First-principles data

CuCr₂O₄ (copper chromite) in Fd3̄m, no. 227 / GGA-PBEsol (remark: doubtful) / density of states within about 0.4 eV of the Fermi energy 0.514 states/eV per atom / spin polarization near EF 98.24 %